Benchmark for α-OsP4

Density. Calculations give 6.814 g/cm³ with HSE06 hybrid DFT, 6.813 g/cm³ with GGA-PBEsol, 6.72 g/cm³ with r2SCAN meta-GGA and 6.76 g/cm³ with r²SCAN+rVV10. In the lab it is 6.78 g/cm³ (r (CdP4 type), 298 K, X-ray density).

Band gap. Calculations give 0.86 eV with r²SCAN+SOC, 1.00 eV with MVS, 0.53 eV with GGA-PBEsol, 1.17 eV with evGW0, 1.20 eV with GLLB-SC, 0.81 eV with r²SCAN+rVV10, 1.24 eV with HSE06@PBE, 0.50 eV with DFT-LDA, 1.63 eV with HISS, 0.83 eV with r2SCAN meta-GGA and 1.27 eV with HSE06 hybrid DFT. Measurements give 0.4 eV (r, CdP4 type, powder, 300 to 500 K, thermal gap, twice the resistivity activation energy, resistivity vs temperature).